Computed values

Calculations on Pt2SiS4 (space group P4/nmm) with HSE06 yield a calculated minimum direct band gap of 2.48 eV.
With PBE, we obtain for H2MgRh7 (space group #225) a magnetic moment of 0.00 μB per atom.
With r²SCAN, we obtain for CSiTa2W (space group #63) a heat of formation of -0.45 eV atom⁻¹.
With r²SCAN, we obtain for LuPdCuIn (space group P4/nmm) a mass per unit volume of 10.64 g/cm³, an energy above the lowest-energy combination of other phases of 62 meV atom⁻¹, an E_coh of 4.27 eV atom⁻¹ and a Fermi-level density of states of 0.50 per eV per atom.
With r2SCAN+rVV10, we obtain for Au2BaO4 (space group #88) a bulk elastic modulus of 109 GPa.
With PBE, we obtain for B2Co3Ni4Tm3 (space group #160) a mass per unit volume of 10.09 g/cm³, an energy above the lowest-energy combination of other phases of 5 meV atom⁻¹ and a Fermi-level density of states of 0.30 per eV per atom.
With HSE06, we obtain for BaH6IrNa (space group #216) a calculated E_gap of 4.55 eV.
With PBE, we obtain for Be4Si2O7F2 (space group Imm2) a V/N of 11.3 Å³ per atom.
With r2SCAN+U, we obtain for NiO3Tc (space group #148) a V/N of 10.4 Å³ per atom.
Calculations on K2CrBr4 (space group P4/mmm) with r2SCAN+rVV10 yield a heat of formation of -1.53 eV atom⁻¹.
Calculations on BaCs4Na12 (space group #187) with r²SCAN yield a heat of formation of 0.03 eV atom⁻¹.
With r²SCAN, we obtain for GaO6Pb2Ta (space group #225) an ε_elec from r2SCAN of 6.00.